Ag₂CuAl₃ in #123
functional: optB88-vdW
density of states N(E) averaged over approximately E_F ± 0.2 eV: 0.362 states/eV per atom

gamma-TiAl in P4/mmm, +4.5% shear strain between [110] and [001]
functional: r2SCAN
density of states N(E) averaged over approximately E_F ± 0.2 eV: 0.797 states/eV per atom
average electron speed at the Fermi level: 4.068 10⁵ m/s
strain energy: 12.70 meV per atom
shearing stress: 5.623 GPa